Computed values

Y-substituted polar orthorhombic HfO2 with Y on 6.25% of cation sites and 1.56% of the O sites vacant to compensate it, (111) film with ε_xx = ε_yy = -2% in the film plane, one Hf30Y2O63 SQS supercell, homogeneous reversal via space group Pbcm, O atoms traversing the cation planes | r²SCAN+rVV10 (remark: not checked against measurements) | polarization switching barrier 150.7 meV per formula unit | total energy change on polarization reversal with the dopant configuration frozen 8.6 meV per formula unit | half of the polarisation reversal 2P_s along the c-axis 66.2 μC/cm² | out-of-plane spontaneous polarisation 39.4 μC/cm²